Calculated properties

AlAs3GaIn2P (space group Cm) by PBEsol+D3 (remark: doubtful: it includes the strain energy of another functional's geometry) => excess enthalpy over a mechanical mixture of P3m1 In3GaPAs3 and P3m1 Al3GaPAs3 2.668 meV per atom
Al3As6Ga2In3P2 (space group Cm) by PBEsol+D3 (remark: doubtful: it includes the strain energy of another functional's geometry) => excess enthalpy over a mechanical mixture of P3m1 In3GaPAs3 and P3m1 Al3GaPAs3 -1.197 meV per atom